DFT results

At the r²SCAN level, trigonal intermetallic Al₂Cu (space group P-3m1, No. 164) shows a density of states N(E) averaged over approximately EF ± 0.2 eV of 0.213 states/eV per atom and an average Fermi velocity of 10.92 10⁵ m/s.